First-principles data

O on As's site in zinc-blende GaAs [F-43m] (charge -1, O relaxed off the site) was studied in PBEsol (remark: from a small supercell, whose images affect the defect strongly; rough, as an atom is too loosely held to be harmonic), where its on-site force constant of O (softest direction) equals 1.7 eV/Å², its on-site force constant of O (intermediate direction) equals 9.9 eV/Å² and its on-site force constant of O (stiffest direction) equals 15.0 eV/Å².